DFT results

Calculations on a surface Rh atom (bonded to H and 9 Rh, and to Al of the adsorbate; 0.1 Å above the adsorbate-free surface's top heavy atom) beside reacted AlHMe2 (split into C2H6Al (on Rh) and H (on Rh)) on bare Rh(111) surface (surface coverage 1.01 nm⁻²) with RPBE ΔSCF on r2SCAN+rVV10 geometries (remark: its lab check passed, but had no case like this; other products may be lower) yield an EB(Rh 3d5/2) (EF = 0, calibrated to one experimental line) of 306.89 eV and a Rh 3d5/2 binding energy shift relative to the substrate peak of -0.33 eV.